First-principles data

With DFT-HSE06, we obtain for cubic Tl$_3$VO$_4$ (thallium vanadium oxide) (No. 217) a calculated band-gap energy of 3.20 eV.

With DFT-r2SCAN, we obtain for orthorhombic HfNb$_2$C$_3$ (hafnium niobium carbide) (No. 71) a magnetic moment per atom of 0.00 Bohr magnetons per atom.

Calculations on orthorhombic HoSnGe (holmium tin germanide) (No. 63) with DFT-r2SCAN yield a formation energy from the elements of -0.67 eV atom⁻¹.

With HSEsol, we obtain for Mg13InTe7Se7 (P1) a magnetic moment per atom of 0.00 Bohr magnetons per atom.

Calculations on a (4 1 -1) slab of monoclinic Th$_3$HfO$_8$ (thorium hafnium oxide) (No. 14) with DFT-r2SCAN yield an E$_{surf}$ of 0.93 J/m^2.

Calculations on a (0001) slab of hexagonal KAc$_2$Te$_3$ (potassium actinium telluride) (No. 194) with r2SCAN+rVV10 yield a vacuum work function of 1.02 eV.

With DFT-r2SCAN, we obtain for a neutral Ir vacancy in Ir19Al16Si26 (I4/mmm) (Ir-rich) a formation energy of 0.39 eV.

Calculations on a (1 0 0) slab of cubic Ni$_5$Zn$_8$ intermetallic (No. 217) (no spin) with DFT-r2SCAN yield an E$_{surf}$ of 1.64 J/m^2.

With DFT-r2SCAN, we obtain for Li8Ba16Sc8AlSi15 (P1) (remark: the magnetic order is undecided) a magnetic moment per atom of 0.02 Bohr magnetons per atom.

With DFT-r2SCAN, we obtain for tetragonal Nb$_4$ZrSi$_2$Sb (No. 140) a calculated density of 7.53 g cm⁻³, a decomposition energy (negative if stable) of 76 meV/atom, a cohesive energy E$_c$ of 6.05 eV atom⁻¹ and a Fermi-level density of states of 0.46 per eV per atom.

With DFT-r2SCAN, we obtain for a (1 1 0) slab of orthorhombic Pt$_5$In$_3$ intermetallic (No. 65) an E$_{surf}$ of 1.28 J/m^2.

With QSGW with the vertex, we obtain for Sr2LaMoO5N (Cmc21) a QP energy gap at the vertex-corrected QSGW level of 6.17 eV and an E$_g$^dir (QSGW + vertex) of 6.29 eV.

With DFT-r2SCAN, we obtain for the (1-10) surface of Sr16Bi7PdPtSc7O48 (P1) an E$_{surf}$ of 1.16 J/m^2.

With DFT-r2SCAN, we obtain for a (10-10) slab of hexagonal Sc$_5$Ge$_3$ (scandium germanide) (No. 193) a CH$_4$ adsorption energy ΔE$_{ads}$ in the molecular state from r2SCAN of -0.24 eV.

With r2SCAN+U+rVV10, we obtain for orthorhombic CuAsO$_4$ (No. 65) a calculated density of 6.01 g cm⁻³.

Calculations on trigonal CaMg$_2$Zr$_3$N$_6$ (calcium magnesium zirconium nitride) (No. 164) with DFT-r2SCAN yield a magnetic moment per atom of 0.00 Bohr magnetons per atom.

Calculations on orthorhombic Rb$_4$MgMoN$_4$ (rubidium magnesium molybdenum nitride) (No. 23) with DFT-HSE06 yield a calculated min. direct gap of 3.04 eV and a calculated band gap including spin-orbit coupling of 2.84 eV.

With r2SCAN, initial state alone, we obtain for monoclinic Ca$_2$Rb$_3$SbO$_6$ (No. 12) (element: Ca) an average calcium 2p3/2 XPS binding energy (initial-state estimate) of 341.17 eV and an initial-state ΔE$_B$ of Ca 2p3/2 (max − min over sites) of 0.00 eV.

Calculations on orthorhombic AlAgSeS (No. 33) with DFT-r2SCAN yield a r2SCAN high-frequency relative permittivity of 5.64.

With r2SCANh, we obtain for cubic PrRhTe (praseodymium rhodium telluride) (No. 216) a formation energy from the elements of -1.33 eV atom⁻¹.

Calculations on Nb3Se8I4 (P2/m) with r2SCAN+rVV10 yield a volume per atom of 30.4 Å^3/atom.

With DFT-r2SCAN, we obtain for orthorhombic Pd$_8$La$_2$Si$_3$As$_2$ (No. 64) a calculated band-gap energy of 0.00 eV.

Calculations on trigonal Ni$_3$Ga$_2$Ge (nickel gallium germanide) (No. 164) with DFT-r2SCAN yield a calculated density of 8.90 g cm⁻³, a decomposition energy (negative if stable) of 117 meV/atom, a cohesive energy E$_c$ of 4.16 eV atom⁻¹ and a Fermi-level density of states of 0.32 per eV per atom.

Calculations on Zr4Si4As2SeS (P4mm) with DFT-r2SCAN yield a formation energy from the elements of -1.05 eV atom⁻¹.